According to optB88-vdW on rev-vdW-DF2 geometries, an ordered monolayer of the thiol C6HF5S (R-SH → RS* + ½ H2, R = pentafluorophenyl) on bare Ni(111) (3.21 molecules per nm², 2 per cell) (remark: not checked against measurements; noisy by about 0.05 eV) has a work function of the uncoated surface of 5.38 eV.

According to PBEsol on HSE06 geometries, the H-vacancy pair (H_i–Va_Al) in theta-Al2O3 (charge -1, spin 1/2, on the Al site with 4 O at a mean 1.77 Å, about Cs symmetry, nucleus: H with 1 O at 0.97 Å, part of the defect, 6.23 Å from the atom with the most spin) has an isotropic ¹H hyperfine coupling a of -0.04 MHz, an axial ¹H hyperfine coupling b (A∥ = a + 2b) of 0.40 MHz and a net spin on the atom (in its Voronoi cell) of 0.000 electrons.

According to r²SCAN ΔSCF on HSE06 geometries, a Hf atom (bonded to 6 O at 1.93 to 2.57 Å; 4.6 Å from the defect's centre; 1.4 Å into the orthorhombic Hf0.5Zr0.5O2 from the interface) at an O vacancy with added H (charge +3; 1.4 Å into the amorphous SiO2 from the interface) in a stack of o-Hf0.5Zr0.5O2(100)/a-SiO2 heterostructure (remark: atoms' shifts narrowly missed their lab check; one small model of the interface; the alloy is an ordered stand-in; includes a wider rearrangement of the stack; atoms move off their sites; the passivant doesn't stay bonded at the defect; the frozen core made Hf's shifts 21% too large in test molecules) has a core-level Hf 4f binding-energy shift (relative to the mean line inside the orthorhombic Hf0.5Zr0.5O2 without the defect) of 0.35 eV.

According to DFT (PBEsol), the band of the antisymmetric Mo-Cl stretch of Cl bonded to Mo (one mode per cell) at the reacting site before the step O-MoCl4* + BEt3 → O-MoEtCl3* + BEt2Cl (earlier: MoCl5 binds at O-H and loses Cl as HCl) on α-cristobalite SiO2(101) with 4.9 single silanols per nm² (1.6 nm² cell) has a mean length of the stretching bonds of 2.236 Å.

According to ωB97X-D3(BJ), gaseous BCpMe2⁻ (doublet, anion of: (cyclopentadienyl)dimethylborane) has a shortest B-C distance (center to ligand) of 1.611 Å, a longest B-C distance (center to ligand) of 3.116 Å, a C-B-C angle of 116 degrees, a smallest C-B-Cp angle of 100 degrees and a largest C-B-Cp angle of 145 degrees.

At the r²SCAN+rVV10 level, the reaction 1/2 I2(g) → I(surface) on I/4H-SiC(11-20) at 3.7 I per nm², starting from the bare surface (1.07 nm² cell) (remark: this method missed its lab check on metals) shows a mean reaction energy (from zero up to this coverage) of -1.57 eV and a mean reaction energy (from 1.9 per nm² up to this coverage) of -1.57 eV.

According to HSE06 hybrid DFT, an As dangling bond (backed by one Al, one Ga and one In) with added SH near the interface of Al2O3 on As-terminated In0.5Ga0.5As(001) (1.1 Å into the In0.5Ga0.5As from interface 1, the upper As-terminated (001) face of In0.5Ga0.5As against Al2O3) (remark: one site in one model; shallow levels aren't counted; a lower structure may be missing; the passivant doesn't stay bonded at the defect; the defect moves or rebonds away from this site) has a stable charge across the gap of In0.5Ga0.5As of 0.00 e.

According to PBEsol + Kubo-Greenwood, Ta48Al12N40 (amorphous) (melt-quenched, atoms at rest) (remark: the same calculation in r2SCAN missed its lab check on glasses; a learned potential made the glass) has a residual resistivity of 264 μΩ cm.

At the HSE06 on r²SCAN geometries level, a Ga atom (bonded to 5 O at 1.89 to 2.04 Å) in amorphous In-Ga oxide (In:Ga = 1:2) (defect-free, quenched sample 3) (remark: such values missed their lab check; a learned potential made the glass) shows a quadrupole coupling C_Q of ⁷¹Ga of 13.2 MHz.

According to r²SCAN ΔSCF on r²SCAN+rVV10 geometries, a C atom (bonded to 3 H and C) of intact adsorbed EtOH on amorphous Si3N4 with 4.3 F and 4.3 NH per nm² (coverage 0.86 per nm²) (remark: not checked against measurements; one small patch, and a learned potential made the glass; the surface is metastable, as it has a lower form) has a core-level C 1s binding-energy shift (relative to C bonded to 3 H and C in gaseous EtOH) of 0.04 eV, an initial-state part of the C 1s shift (relative to C bonded to 3 H and C in gaseous EtOH) of 1.14 eV and a final-state (screening) part of the C 1s shift (relative to C bonded to 3 H and C in gaseous EtOH) of -1.10 eV.

According to HSE06 ΔSCF on r²SCAN geometries, the H-vacancy pair (H_i–Va_Ga) in GaP (charge -2, atom: P with 3 Ga at 2.31 to 2.32 Å, 2.2 Å from the defect) (remark: such values missed their lab check, which had only other elements; one k-point can split like atoms by about 0.3 eV) has a core-level P 2p binding-energy shift (relative to the perfect crystal) of -1.40 eV.

At the r2SCAN meta-GGA level, K migration by the vacancy mechanism in Mo2C (space group Pbcn) (on Mo's site, paired with a vacancy of Mo, axes a < c < b) (remark: this method missed its lab check) shows an activation energy of diffusion at a fixed vacancy concentration of 2.08 eV.

At the harmonic transition-state theory on rev-vdW-DF2 level, the reaction RuCp2* → Ru(cyclo[CCHCHCHCH])(Cp)* + H* on Al-terminated RuAl(100) precovered with 6.2 CH3 per nm² (1.61 nm² cell) (remark: this method missed its lab check on clean surfaces' barriers; may be too fast, as any rise to the separated fragments isn't counted) shows a log10 of the forward rate constant in s⁻¹ (200 °C) of -1.6, a log10 of the forward rate constant in s⁻¹ (300 °C) of 0.9, a log10 of the forward rate constant in s⁻¹ (400 °C) of 2.7 and a log10 of the reaction probability per collision from the gas (300 °C, if the layer doesn't block it) of -10.5.

At the r2SCAN meta-GGA level, a free-standing [100] nanowire (d = 0.45 nm) of Pt2Si (space group I4/mmm) (4 atoms per repeat, as Pt2Si2, 300 K, current along the wire) (remark: not checked against measurements; gapped, so only thermal carriers conduct and the value is very unsure) shows a ballistic conductance of 0.678 G₀, a ballistic conductance per cross-sectional area of 0.335 ×10¹⁵ S/m², a ratio to the bulk's ballistic conductance per area of 0.674 and a ratio to the bulk's conductivity (at the same constant relaxation time) of 0.238.

According to r2SCAN meta-GGA, an additional N atom in a-Ru80P20 (in one cell, at the most stable site, with nearby atoms Ru 1.91, Ru 1.91, Ru 1.95, Ru 1.99 Å away) (remark: a learned potential made the glass) has a vibrational frequency of N in the fixed host (lowest of three modes) of 457 cm⁻¹, a vibrational frequency of N in the fixed host (middle of three modes) of 554 cm⁻¹ and a vibrational frequency of N in the fixed host (highest of three modes) of 747 cm⁻¹.

At the rev-vdW-DF2 level, Al(CH3)3 on Mo(321) with 5.4 preadsorbed Al atoms per nm² (1.11 nm² cell) (remark: an adsorbed state may be short-lived; it may split as it lands) shows a net Bader charge on the adsorbate of -0.23 e, a work function change on adsorption of -0.20 eV and a highest harmonic wavenumber of the adsorbate of 3000 cm-1.

According to dielectric-dependent r²SCAN hybrid on r²SCAN geometries, substitutional Ru on the Si site at a perfect 60° dislocation in Si (space group Fd-3m) (Burgers vector 1/2⟨110⟩, line along ⟨110⟩, glide plane (111), core structure: glide set, with a 5/7 ring and its core atoms paired along the line, one defect per 15.4 Å of line) (remark: the same calculation in r2SCAN missed its lab check) has a binding energy to the dislocation (positive if they attract, charge 0) of 0.69 eV.

At the HSE06 hybrid DFT level, the vacancy-Si pair (VHf–SiHf) in zircon-type HfSiO4 (charge 0, spin 1, about C1 symmetry, nucleus: Si with 4 O at 1.60 to 1.70 Å, 4.42 Å from the atom with the most spin) shows a net spin on the atom (in its Voronoi cell) of -0.006 electrons, a net s spin on the atom (in its PAW sphere) of -0.004 electrons, a net p spin on the atom (in its PAW sphere) of -0.009 electrons and a net d spin on the atom (in its PAW sphere) of 0.002 electrons.

According to DFT (PBEsol), H diffusion along the bcc W Σ3[1-10](112) STGB (remark: the same calculation in r2SCAN missed its lab check) has a segregation energy from its most stable site in bulk W (negative if bound) of -0.67 eV.

At the optB88-vdW//rev-vdW-DF2 level, Ru(Me-amd)2(CO)2 adsorbed on Ru(0001) precovered with 15.7 Zn per nm² (1.59 nm² cell, Me-amd: N,N'-dimethylacetamidinate) (remark: the same calculation in rev-vdW-DF2 missed its lab check on clean surfaces; the clean surface was searched harder than the layer; it binds differently on the clean surface) shows a change in adsorption energy from the clean surface (positive if weaker) of 3.82 eV.

According to PBEsol on r²SCAN geometries, a Ru interstitial defect (Ru_i) in Ti (space group P6_3/mmc) (remark: not checked against measurements) has a solution energy (against bulk Ru) of 0.90 eV.

At the r²SCAN+rVV10 level, a free-standing (100) film of 6 cation layers cut from non-polar orthorhombic (Pbcn) Hf0.5Zr0.5O2 (indexed on a 4.9 × 5.7 × 5.2 Å cell, Hf and Zr in alternate planes, with 1 × (O replaced by NH) on each face per 30 Å² cell) (remark: the same calculation in HSE06 missed its lab check; it may have no barrier to the lower form; sensitive to the arrangement of H; only metastable; the k-mesh can miss a band edge) shows an ionisation energy (from the bulk band edge, mean of both faces) of 6.80 eV.

At the r²SCAN with a full core hole level, an O atom (of a hydroxyl; neighbours Zn at 2.08 Å (which has 4 O), Zn at 2.08 Å (5 O), In at 2.18 Å (5 O); H at 0.988 Å; 0.99 Å from the defect) at interstitial H (charge +1; as a hydroxyl; nearest metals Zn at 2.5 Å, Zn at 2.6 Å, Ga at 2.7 Å, In at 2.7 Å and In at 2.9 Å) in amorphous In-Ga-Zn oxide (In:Ga:Zn = 2:2:1) (remark: such values missed their lab check; a learned potential made the glass) shows a shift of the onset of the O K-edge absorption (relative to the same atom without the defect) of 2.50 eV and a shift of the centroid of the O K-edge absorption (relative to the same atom without the defect) of 0.95 eV.

At the r2SCAN meta-GGA level, a primary knock-on phosphorus atom in InP (space group F-43m) (bonded to 4 In, 144-atom cell at 0 K, kicked along [0.75 0.4 1], 54° from pointing at a bonded neighbour, on a line that passes 1.4 Å from the P atom 3.9 Å ahead, one trajectory after a recoil of 10.9 eV) (remark: not checked against measurements; may be off, as a trajectory didn't conserve energy well) shows a potential energy over the perfect crystal's (at the trajectory's highest frame) of 8.90 eV.

According to LAK on r²SCAN geometries, a Zn atom (bonded to 4 O; 3.40 Å from the defect) at interstitial H (charge -1; as a hydroxyl; nearest metals Zn at 2.2 Å, Zn at 2.4 Å, Zn at 2.4 Å, Zn at 2.4 Å and Zn at 2.7 Å) in a-GaZnO (Ga:Zn = 1:2) (remark: such values missed their lab check; a learned potential made the glass; metals trap two of the electrons, and in HSE06 such forms are almost never as stable as charge +1; includes a lasting rearrangement of the glass) has a quadrupole coupling C_Q of ⁶⁷Zn of -13.4 MHz.

At the CCSD(T)//ωB97X-D3(BJ) level, the gas-phase dissociation Ni(CO)3(NH3) → Ni(CO)3 + NH3 (remark: not checked against measurements; some of this molecule's thresholds have a large triples correction) shows a bond dissociation energy at 0 K of 0.81 eV.

At the r²SCAN+rVV10 level, a neutral In atom on Si's site in H-covered Si(001)-2×1 (2.36 nm² cell) (remark: its k-points omit Γ, so the gap may be too wide) shows a lowest unoccupied level of the slab (with In in the top atomic layer, without that site's H, relative to vacuum) of -3.62 eV.

At the DFT (PBEsol) level, a single Mo atom adsorbed on Cu(111) with 1/4 of the top-layer Cu atoms replaced by Mo (remark: functionals disagree on its spin; the added element's arrangement is assumed) shows an energy change on exchange with a surface atom of -1.601 eV.

According to rev-vdW-DF2, Si/Ti-terminated Ti5Si3(0001) with adsorbed TiCl4 (remark: this method missed its lab check on binding energies; the program warned about an electronic state) has a harmonic free energy of adsorption at 10 Pa (200 °C) of -1.44 eV, a harmonic free energy of adsorption at 10 Pa (300 °C) of -1.18 eV and a harmonic free energy of adsorption at 10 Pa (400 °C) of -0.92 eV.

According to HSE06 on r²SCAN geometries, an O atom (bonded to 3 In and 1 Ga; 2.49 Å from the defect) at an O vacancy (charge +2; the missing O was bonded to 4 In; nearest metals In at 1.8 Å, In at 2.3 Å, In at 2.5 Å, In at 2.8 Å and Ga at 3.5 Å) in a-InGaO (In:Ga = 2:1) (remark: such values missed their lab check; a learned potential made the glass; includes a lasting rearrangement of the glass) has a quadrupole coupling C_Q of ¹⁷O of 3.15 MHz.

At the HSE06 on r²SCAN geometries level, a Zn atom (neighbours O at 1.87, 1.99, 2.02 and 2.03 Å; nearest metal Zn at 2.95 Å; 4.84 Å from the defect) at an O vacancy with one H 3.1 Å away (charge 0; as H on metal; the missing O was bonded to 2 Ga and 1 Zn; the metals nearest to the vacant site are In at 1.9 Å, Zn at 2.2 Å, Ga at 2.7 Å, In at 3.0 Å and Ga at 3.1 Å) in a-In–Ga–Zn–O with cation ratio In:Ga:Zn = 1:1:2 (remark: a learned potential made the glass; it may ionize in a larger cell; this form is never the stable one in HSE06) shows a net s spin on the atom (in its PAW sphere) of 0.004 electrons, a net p spin on the atom (in its PAW sphere) of 0.004 electrons and a net d spin on the atom (in its PAW sphere) of 0.002 electrons.

At the r²SCAN on r²SCAN+rVV10 geometries level, a surface Zr atom (bonded to 6 O, and to C of the adsorbate; 0.9 Å below the adsorbate-free surface's top heavy atom) beside intact adsorbed ZnEt2 on clean monoclinic ZrO2(-111) surface (coverage 0.75 per nm²) shows a Bader charge of Zr (ground state) of 2.62 e and a Bader charge of Zr (with the core hole, counting its charge) of 2.63 e.